Calculated properties

Task: estimate the r2SCAN+U ΔSCF, scaled to measurement result for beta-KSiH<sub>3</sub>.
Answer: estimated energy of Eu²⁺'s lowest 4f-5d absorption 2.81 eV